monoclinic HfO2, fluorine–titanium defect pair (F_{O}–Ti_{Hf}), charge -1, spin 1, on the O site with 3 Hf at a mean 2.08 Å, about C1 symmetry, nucleus: O with 3 Hf at 2.10 to 2.19 Å and 1 Ti at 2.23 Å, 2.23 Å from the atom with the most spin by HSE06 => ¹⁷O Fermi contact term 1.81 MHz, electron–nuclear dipolar coupling constant T for ¹⁷O (A∥ = A_iso + 2T) -0.97 MHz, spin density integrated over the atom's Voronoi cell 0.041 electrons, s-projected spin magnetization within the atom's PAW sphere -0.001 electrons, p-orbital spin population in the atom's PAW sphere 0.005 electrons